Simulation summary

| Crystal | System | Method | Remark | Result |
|---|---|---|---|---|
| otherwise hydrogen-terminated Si(110) surface | band of the antisymmetric Ge-H stretch of GeH3 bonded to Ge (one mode per cell) at the reacting site after the step Ge2H6(g) → GeH3* + GeH3* (at two bonded surface atoms (bare Si and bare Ge)), 1.3 nm² cell | r2SCAN+rVV10 | not checked against measurements; the product may have lower forms | IR intensity per cell from the dynamic dipole normal to the surface 0.0 km/mol |
| α-Al2O3(0001) (hydroxylated, bridging OH: 15.3 nm⁻²) | band of the O-H stretch of hydrogen-bonded OH bonded to Hf (one mode per cell) at the reacting site after the step O-H* + O-Hf(OH)3* → (O)2Hf(OH)2* + H2O (earlier: HfCl4 binds at O-H and loses Cl as HCl, then H2O replaces the grafted group's Cl with OH, releasing HCl (three times)), 1.4 nm² cell | r2SCAN+rVV10 | not checked against measurements; the product may have lower forms | IR intensity per cell from the dynamic dipole normal to the surface 17 km/mol |
| α-cristobalite SiO2(101) with 4.9 single silanols per nm² | band of the Si-O stretch of OH bonded to Si (mixed with the motion of the slab's own bonds; bend of OH bonded to Si; the higher in wavenumber of 2 such; 2 modes per cell) at the reacting site after the step O-SiH2I* + H2O → O-SiH2(OH)* + HI (earlier: SiH2I2 binds at O-H and loses I as HI), 1.6 nm² cell | rev-vdW-DF2 | not checked against measurements; the product may have lower forms | IR intensity per cell from the dynamic dipole normal to the surface 120 km/mol |
| OH-covered monoclinic HfO2(-111) (2.3 terminal OH nm⁻², 2.3 bridging OH nm⁻²) | band of the skeletal bend at S bonded to C and three O (the lower in wavenumber of 2 such; 2 modes per cell) at the reacting site after the step OH* + MeSO3H → O3SMe* + H2O, 1.3 nm² cell | r2SCAN+rVV10 | not checked against measurements; the product may have lower forms | IR intensity per cell from the dynamic dipole normal to the surface 2.1 km/mol |
| β-Si3N4(0001) with surface densities of 6.0 nm⁻² for NH2 and 6.0 nm⁻² for NH | band of the Si-N stretch of NH2 bonded to Hf and Si (4 modes per cell) at the reacting site after the step N-H* + HfCl4 → N-HfCl3* + HCl, 1.5 nm² cell | PBEsol | not checked against measurements; the product may have lower forms | IR intensity per cell from the dynamic dipole normal to the surface 150 km/mol |
| adsorbate-free Ta(110) | band of the skeletal bend at CH bonded to two C and Ru (the lower in wavenumber of 2 such; 2 modes per cell) at the reacting site after the step RuCp2 → Ru(C5H5)* + C5H5*, 1.2 nm² cell | PBEsol | not checked against measurements; the product may have lower forms | IR intensity per cell from the dynamic dipole normal to the surface 0.0 km/mol |
| amorphous InGaZnO4 with 6.9 OH/nm² | band of the bend of OH bonded to In and Zr (the highest in wavenumber of 3 such; one mode per cell) at the reacting site after the step O-ZrCl3* + H2O → O-ZrCl2(OH)* + HCl (earlier: ZrCl4 binds at O-H and loses Cl as HCl), 1.2 nm² cell | PBEsol | not checked against measurements; one small patch, and a learned potential made the glass; other bonds also changed, which the equation doesn't show; the product may have lower forms | IR intensity per cell from the dynamic dipole normal to the surface 10 km/mol |
| amorphous Si2N2O with surface NH2 (1.7 nm⁻²), OH (3.4 nm⁻²) and NH (3.4 nm⁻²) | band of the Si-N stretch of NH2 bonded to Si (2 modes per cell), 1.2 nm² cell | PBEsol | not checked against measurements; one small patch, and a learned potential made the glass; rough, from few k-points | IR band intensity per simulation cell (sum over both field directions parallel to the surface) 450 km/mol |